Simulation summary

PET-MAD-S 1.6+D3(BJ) (machine-learned potential) gives ordered Mg0.875Cd0.125S0.5Te0.25Se0.25 (Pm, #6) a B_0 of 50 GPa. r2SCAN+D3(BJ) gives a neutral vacant W site (Va_W) (next to 2 Mo, 1 S and 5 Te) in ordered W0.75Mo0.25STe (Pm, #6) (24-atom cell, from the pure elements) a formation energy of 2.14 eV. MACE-MPA-0 (machine-learned potential) gives PbCdO2 (P21/m, #11) (remark: doubtful: it relaxed to a cell whose proportions differ from the given one's by over 8%) a ΔE_f of -1.07 eV per atom. r2SCAN gives an ordered Ge0.25Si0.75(001) slab (P2/m, #10) (20.1 Å film, hydrogen-capped) an EA of 3.73 eV. HSE06@PBE predicts that a Ta2ZnO6(001) slab (C2, #5) (17.5 Å film) has a calculated E_g (direct) of 5.893 eV. Experimentally, bulk Ta2ZnO6 (Pbcn) has a band gap of 4.36 eV. PET-OMat-S (machine-learned potential) predicts that Ni2GeSi (P21/m) (remark: without LO-TO splitting) has a maximum zone-center phonon frequency (no LO-TO splitting) of 374 cm-1. LDA gives a nanosheet of PbBr2 (Cmce, #64) (4 layers) an ionisation energy of 6.75 eV. optB88-vdW gives a cubic TiH2(111) slab (12.8 Å film) a specific surface energy of 1.50 J m-2. PBE predicts that a nanosheet of C (R-3m, #166) (3 layers) has an E_vac − E_F of 4.48 eV. Experiment gives C (graphene) a work function of 4.5 eV (monolayer, neutral graphene). PBE+D3(BJ) predicts that a sheet of InGaS2 (R3m) (3 layers) has a calculated band-gap energy of 1.17 eV. PBEsol gives an As-for-Ge substitution (As_Ge) (next to 1 Ge and 3 Sn) in ordered Sn0.25Ge0.75 (R3m, #160) (1 in 21) a lattice constant a of 4.180 Å, a lattice constant c of 20.60 Å, an average nearest-neighbor distance at the 4-coordinate dopant site of 2.613 Å and a relative change in volume per atom of 0.803 %. PET-OMat-S (machine-learned potential) predicts that a MnLiAsO4(100) slab (I-4, #82) (7.5 Å film) has a specific surface energy of 0.57 J m-2. r2SCAN+rVV10 predicts that a NbTiC2(10-10) slab (R-3m, #166) (5.4 Å film) (remark: doubtful: it includes the strain energy of another functional's geometry) has a specific surface energy of 4.13 J m-2. PBE gives an Al4CuRu(100) slab (P4/nmm, #129) (10.3 Å film) an average DOS within approximately ±0.2 eV of the Fermi level of 0.461 states/eV per atom. PBEsol gives Al substituting for Sn in A15 Nb3Sn (Pm-3n) (1 in 8) a ΔE_sub of 0.17 eV. r2SCAN predicts that the (11-20) surface of LaNiSnH2 (P63/mmc) (8.9 Å film) has an average DOS within approximately ±0.2 eV of the Fermi level of 0.458 states/eV per atom. MS2 predicts that the (110) surface of tetragonal SiS2 (I-42d) (14.0 Å film) (remark: doubtful: it includes the strain energy of another functional's geometry) has a specific surface energy of 0.68 J m-2. LDA predicts that Ge2SiC (Pmn21) has an average DOS within approximately ±0.4 eV of the Fermi level of 0.253 states/eV per atom. PBE predicts that the (001) surface of Ru2GeSi (P21) (9.7 Å film) has a specific surface energy of 2.09 J m-2. WC predicts that WTa3N4 (P-6m2, #187) has an average DOS within approximately ±0.4 eV of the Fermi level of 0.281 states/eV per atom. MACE-MPA-0 (machine-learned potential) gives a ZnCoRuGe(110) slab (F-43m, #216) (6.2 Å film) a specific surface energy of 1.43 J m-2. PBEsol gives the (010) surface of WIrO4 (Cmmm) (13.4 Å film) an E_vac − E_F of 4.91 eV. WC gives a nanosheet of WNbS4 an average DOS within approximately ±0.4 eV of the Fermi level of 0.433 states/eV per atom. PBEsol gives Ni2Pd (P-3m1, #164) a ΔE_f of 0.08 eV per atom.